Calculated properties

PBEsol gives MgPd2In (space group Fm-3m) (on the lattice of TiPd2In) an average DOS within approximately ±0.2 eV of the Fermi level of 0.374 states/eV per atom and a mean Fermi velocity ⟨vF⟩ of 9.576 10⁵ m/s.